Formula  Case  Functional  Remark  Quadrupole coupling C_Q of ¹¹⁵In [MHz]  Field-gradient asymmetry η
InGaZnO4 in the amorphous phase  In atom (neighbours O at 2.12, 2.13, 2.16, 2.35 and 2.48 Å; H at 1.88 Å; nearest metal Ga at 3.08 Å; 1.88 Å from the defect) at interstitial H (charge -1; as H on metal; nearest metals In at 1.9 Å, Ga at 2.0 Å, Zn at 2.6 Å, Ga at 3.1 Å and Zn at 3.4 Å)  LAK on r2SCAN geometries  such values missed their lab check, which had only other elements; a learned potential made the glass; usually not the lowest form at this charge  -119  0.48